Computed values

Within ωB97M-V//PBE0-D3(BJ), the gas-phase reaction Zr(NMe2)4 + H2S → Zr(NMe2)3(SH) + HNMe2 (remark: not checked against measurements) is found to have a reaction enthalpy ΔHr at T = 298 K of -45.3 kJ/mol, a free energy change ΔG for the reaction at 298 K, 1 bar of -52 kJ/mol, a free energy change ΔG for the reaction at 500 K, 1 bar of -58 kJ/mol and a free energy change ΔG for the reaction at 700 K, 1 bar of -64 kJ/mol. the gas-phase oxidative-addition pathway from Rh(CH2CHCH2)(CO) + NH3 to RhH(CH2CHCH2)(NH2)(CO) was studied in CCSD(T)//ωB97X-D3(BJ) (remark: the same calculation in ωB97M-V missed its lab check on transition metals' reaction enthalpies), where its enthalpy change of the reaction at 298 K equals 2.4 kJ/mol. the gas-phase reaction HF + SiH(OSiH3)3 → H2 + SiF(OSiH3)3 (second reactant: a molecular model of a hydride; surface modeled: silica) was studied in r²SCAN-D4//ωB97X-D3(BJ) (remark: not checked against measurements), where its enthalpy change of the reaction at 298 K equals -154.6 kJ/mol. Within ωB97M(2)//PBE0-D3(BJ), the gas-phase reaction TaH5 + HF → TaH4F + H2 is found to have a reaction enthalpy ΔHr at T = 298 K of -226.9 kJ/mol. Within r²SCAN-D4//PBE0-D3(BJ), the gas-phase reaction Ru(acac)3 → Ru(CH3C(O)CHCO)(acac)2 + CH3 (acac: acetylacetonate) (remark: not checked against measurements) is found to have a reaction enthalpy ΔrH at T = 298 K of 233.8 kJ/mol. Within r²SCAN-D4//ωB97X-D3(BJ), the gas-phase ligand-exchange reaction CuI + AlH3 → CuH + AlH2I (remark: not checked against measurements) is found to have an enthalpy change of the reaction at 298 K of -0.5 kJ/mol. the gas-phase reaction AlMe2(NiPr2) → AlHMe2 + iPrN=CMe2 was studied in ωB97M-V//PBE0-D3(BJ) (remark: not checked against measurements), where its reaction enthalpy ΔHr at T = 298 K equals 157.3 kJ/mol, its free energy change ΔG for the reaction at 298 K, 1 bar equals 99 kJ/mol, its free energy change ΔG for the reaction at 500 K, 1 bar equals 59 kJ/mol and its free energy change ΔG for the reaction at 700 K, 1 bar equals 20 kJ/mol. Within PBE0-D3(BJ), the gas-phase reaction Mg(OEt)2 + NH3 → Mg(NH2)(OEt) + EtOH (remark: not checked against measurements) is found to have a reaction enthalpy ΔHr at T = 298 K of 57.8 kJ/mol and an entropy change of the reaction at 298 K and 1 bar of 30 J/(mol K). Within r²SCAN-D4//ωB97X-D3(BJ), the gas-phase oxidative-addition pathway from RhCl(CO)2 + SiH2Cl2 to RhH(SiHCl2)Cl(CO)2 (remark: the same calculation in ωB97M-V missed its lab check on transition metals' reaction enthalpies) is found to have an enthalpy change of the reaction at 298 K of -90.7 kJ/mol. the gas-phase reaction Al(N(CH3)2)2(CH3O) → Al(N(CH3)2)2 + CH3O was studied in RPBE//PBE0-D3(BJ) (remark: not checked against measurements), where its reaction enthalpy ΔrH at T = 298 K equals 406.5 kJ/mol. the gas-phase reaction PH3 + NH3 → PH2(NH2) + H2 was studied in r²SCAN-D4//PBE0-D3(BJ) (remark: not checked against measurements), where its reaction enthalpy ΔHr at T = 298 K equals 39.7 kJ/mol. Within r²SCAN-D4//ωB97X-D3(BJ), the addition reaction MoOCl3 + NH3 → Mo(NH2)(OH)Cl3 in the gas phase (remark: not checked against measurements) is found to have an enthalpy change of the reaction at 298 K of -9.4 kJ/mol. Within ωB97M-V//PBE0-D3(BJ), the gas-phase reaction W(NEtMe)6 + H2O → W(NEtMe)5(OH) + HNEtMe (remark: not checked against measurements) is found to have a reaction enthalpy ΔHr at T = 298 K of -49.4 kJ/mol, a free energy change ΔG for the reaction at 298 K, 1 bar of -68 kJ/mol, a free energy change ΔG for the reaction at 500 K, 1 bar of -79 kJ/mol and a free energy change ΔG for the reaction at 700 K, 1 bar of -90 kJ/mol. Within ωB97M(2)//PBE0-D3(BJ), the gas-phase reaction BH2(NHMe) → BH3 + HN=CH2 (remark: not checked against measurements) is found to have a reaction enthalpy ΔHr at T = 298 K of 268.8 kJ/mol. the gas-phase formation of Zr(HCOO)Cl3 and HCl from ZrCl4 and HCOOH by protonolysis was studied in ωB97M-V//ωB97X-D3(BJ) (remark: this method missed its lab check on transition metals' reaction enthalpies), where its enthalpy change of the reaction at 298 K equals -2.8 kJ/mol, its Gibbs free energy of the products relative to the reactants at 100 °C and 1 bar equals 0.3 kJ/mol, its Gibbs free energy of the products relative to the reactants at 200 °C and 1 bar equals 1.2 kJ/mol, its Gibbs free energy of the products relative to the reactants at 300 °C and 1 bar equals 2.0 kJ/mol and its Gibbs free energy of the products relative to the reactants at 400 °C and 1 bar equals 2.7 kJ/mol. Within CCSD(T)//PBE0-D3(BJ), the gas-phase reaction TaF5 + NH3 → TaF4(NH2) + HF (remark: not checked against measurements) is found to have a reaction enthalpy ΔHr at T = 298 K of 52.6 kJ/mol. the abstraction reaction Zn(C2H5)2 + H → Zn(CH3CH)(C2H5) + H2 in the gas phase was studied in PW6B95-D3(BJ)//ωB97X-D3(BJ), where its enthalpy change of the reaction at 298 K equals -37.5 kJ/mol. the gas-phase reaction GeF4 + H2O → GeF3(OH) + HF was studied in CCSD(T)//PBE0-D3(BJ) (remark: not checked against measurements), where its reaction enthalpy ΔHr at T = 298 K equals 8.7 kJ/mol. the gas-phase abstraction Rh(cod)Cp + CH3 → Rh(cyclo[CH2CH2CHCHCH2CHCHCH])Cp + CH4 (cod: 1,5-cyclooctadiene) was studied in r²SCAN-D4//ωB97X-D3(BJ) (remark: the same calculation in ωB97M-V missed its lab check on transition metals' reaction enthalpies), where its enthalpy change of the reaction at 298 K equals -68.0 kJ/mol. the gas-phase reaction W((CH3)3CN)2(N(CH3)2)2 → WH((CH3)3CN)2(N(CH3)2) + CH3NCH2 was studied in ωB97M(2)//PBE0-D3(BJ) (remark: not checked against measurements), where its reaction enthalpy ΔrH at T = 298 K equals 157.6 kJ/mol. Within r²SCAN-D4//PBE0-D3(BJ), the gas-phase reaction SnH3(NEtMe) → SnH2 + HNEtMe (remark: not checked against measurements) is found to have a reaction enthalpy ΔHr at T = 298 K of 71.9 kJ/mol. the gas-phase abstraction Ir(EtCp)(chd) + CH3 → Ir(cyclo[CH2CHCHCHCHCH])(EtCp) + CH4 (chd: 1,3-cyclohexadiene) was studied in r²SCAN-D4//ωB97X-D3(BJ) (remark: the same calculation in ωB97M-V missed its lab check on transition metals' reaction enthalpies), where its enthalpy change of the reaction at 298 K equals -66.8 kJ/mol. the gas-phase reaction AlH(CH3)F → AlF + CH4 was studied in PBE0-D3(BJ) (remark: not checked against measurements), where its reaction enthalpy ΔrH at T = 298 K equals 54.9 kJ/mol and its ΔrS(298 K, 1 bar) equals 103 J/(mol K). Within ωB97M-V//PBE0-D3(BJ), the gas-phase reaction SiH3I → SiH3 + I (remark: not checked against measurements) is found to have a reaction enthalpy ΔrH at T = 298 K of 300.9 kJ/mol. the addition reaction MoO2Cl2 + NH3 → MoO(NH2)(OH)Cl2 in the gas phase was studied in PBE0-D3(BJ)//ωB97X-D3(BJ) (remark: not checked against measurements), where its enthalpy change of the reaction at 298 K equals 21.1 kJ/mol. the gas-phase reaction Ge2H6 + H2O → GeH2(GeH3)(OH) + H2 was studied in CCSD(T)//PBE0-D3(BJ) (remark: not checked against measurements), where its reaction enthalpy ΔHr at T = 298 K equals 1.0 kJ/mol. the gas-phase ligand exchange TaI5 + Al(CH3)3 → Ta(CH3)I4 + Al(CH3)2I was studied in PBE0-D3(BJ)//ωB97X-D3(BJ) (remark: not checked against measurements), where its enthalpy change of the reaction at 298 K equals -32.0 kJ/mol. Within CCSD(T)//ωB97X-D3(BJ), the gas-phase oxidative-addition pathway from IrCl(CO)2 + NH3 to IrH(NH2)Cl(CO)2 (remark: the same calculation in ωB97M-V missed its lab check on transition metals' reaction enthalpies) is found to have an enthalpy change of the reaction at 298 K of -47.4 kJ/mol. the gas-phase reaction SiCl2(CH3)2 → SiCl(CH2)(CH3) + HCl was studied in ωB97M-V//PBE0-D3(BJ) (remark: not checked against measurements), where its reaction enthalpy ΔrH at T = 298 K equals 333.2 kJ/mol. the gas-phase reaction PtI2 → PtI + I was studied in rev-vdW-DF2//PBE0-D3(BJ) (remark: not checked against measurements; spin-orbit coupling is treated only roughly), where its reaction enthalpy ΔrH at T = 298 K equals 264.7 kJ/mol. Within r²SCAN+rVV10//PBE0-D3(BJ), the gas-phase reaction AlH(N(CH3)2)2 → Al(N(CH3)2)2 + H (remark: not checked against measurements) is found to have a reaction enthalpy ΔrH at T = 298 K of 346.1 kJ/mol. the gas-phase reaction Co(iPr-amd)2 + H2 → CoH(iPr-amd) + HiPr-amd (iPr-amd: N,N'-diisopropylacetamidinato) was studied in ωB97M-V//PBE0-D3(BJ) (remark: not checked against measurements), where its reaction enthalpy ΔHr at T = 298 K equals 136.4 kJ/mol, its free energy change ΔG for the reaction at 298 K, 1 bar equals 110 kJ/mol, its free energy change ΔG for the reaction at 500 K, 1 bar equals 89 kJ/mol and its free energy change ΔG for the reaction at 700 K, 1 bar equals 68 kJ/mol.